DFT results

1. ZnPbBiSb in Cc: DFT (r2SCAN) mass per unit volume 7.267 g/cm³, mean NN distance 2.731 Å, lattice parameter a 9.165 Å, b lattice parameter 9.174 Å, cell length c 7.981 Å, β (conventional cell) 124.7 °